Computed values

RhSi thermal ALD with sequential RhH(PF3)4 and SiH3Cl pulses on Si-terminated RhSi(011) (MnP-type cell with b < a < c), doses: 10 Pa for 2 s then 100 Pa for 10 s, with 5 s purges
functional: a mean-field microkinetic model on r²SCAN+rVV10//rev-vdW-DF2 (worse than guessing on published processes)
remark: this model missed its lab check; growth from the precursor alone may be false; some by-products' volatility is assumed; no growth of RhSi, with solid SiP favoured; that may be false, as this functional puts deposition too far uphill; not yet steady
net growth per cycle (GPC) of Rh at 300 °C: 0.095 atoms/nm²
net growth per cycle (GPC) of Si at 300 °C: 0.13 atoms/nm²

amorphous InGaZnO4 slab bearing 6.9 OH per square nanometer of surface, band of the wag of SiH2 bonded to N and O (mixed with the scissor of SiH2 bonded to N and O; one mode per cell) at the reacting site before the step O-SiH2(NEt2)* + H2O → O-SiH2(OH)* + HNEt2 (earlier: SiH2(NEt2)2 binds at O-H and loses NEt2 as HNEt2), A_cell = 1.2 nm²
functional: PBEsol
remark: such values missed their lab check in r2SCAN+rVV10; one small patch, and a learned potential made the glass
wave number (harmonic): 909 cm^-1